1. CdGaAlTeS3 [P1, triclinic]: r2SCAN+rVV10 shifted to the HSE06 gap direct optical absorption onset E_onset at 1 μm⁻¹ 3.23 eV, theoretical absorption threshold measured from the band-gap energy 0.20 eV, direct optical absorption onset E_onset at 10 μm⁻¹ 3.72 eV, direct absorption coefficient at 589 nm 0.00 per μm, ideal solar cell efficiency for a 0.5 μm thick absorber with direct absorption only 2.8 %
2. Na5I4Cl [I4/mmm]: r2SCAN+rVV10 average electron effective mass 0.33 m₀
3. ScGaSi (scandium gallium silicide) [C2/m, monoclinic]: DFT (r2SCAN) shear elastic modulus 59.0 GPa, Young's modulus 147 GPa, Poisson's ratio (μ) 0.25, volumetric mass density 4.67 g/cm^3, modulus of hydrostatic compression 96.0 GPa, universal anisotropy index (5G_V/G_R + K_V/K_R − 6) 0.63
4. intermetallic RhIr2Ga8 [C2/m, monoclinic]: DFT (r2SCAN) optical absorption per unit volume of a small spherical particle in water between 400 and 700 nm 12 μm²/μm³, optical absorption per unit volume of a small spherical particle in water between 700 and 1350 nm 5.0 μm²/μm³
5. intermetallic Ca3Ag4Al4 [I-43m, cubic]: DFT (r2SCAN) shear elastic modulus 17.3 GPa, Young's modulus 47.4 GPa, Poisson's ratio (μ) 0.37, volumetric mass density 4.40 g/cm^3, modulus of hydrostatic compression 61.4 GPa, universal anisotropy index (5G_V/G_R + K_V/K_R − 6) 0.94
6. La2Ni3P (lanthanum nickel phosphide) [Fmmm, orthorhombic]: DFT (r2SCAN) average Bader volume of La 21.3 Å^3, average Bader volume of Ni 17.2 Å^3, average Bader volume of P 20.8 Å^3
7. CoBO3 [P-1, triclinic]: r2SCAN+U shear elastic modulus 29.2 GPa, Young's modulus 76.9 GPa, Poisson's ratio (μ) 0.32, volumetric mass density 3.30 g/cm^3, modulus of hydrostatic compression 50.6 GPa, universal anisotropy index (5G_V/G_R + K_V/K_R − 6) 6.6
8. intermetallic Sc2MgAu4Zn [R-3m, rhombohedral]: DFT (r2SCAN) mean atomic volume 17.9 A^3/atom